Computed values

r2SCAN+rVV10 predicts that a substrate-free brookite-type TiO2 film ((001) orientation, 6 cation layers) (indexed on a 9.2 × 5.4 × 5.1 Å cell, with 1 × (O replaced by 2 Cl) on each face per 50 Å² cell) (remark: not checked against measurements; these methods wrongly put other TiO2 phases below rutile) has a relative energy with respect to bulk rutile (P42/mnm) and isolated HCl and H2O molecules at 0 K of 187.5 meV per cation and a parent-crystal energy referenced to the bulk P42/mnm rutile phase of -15.8 meV per cation.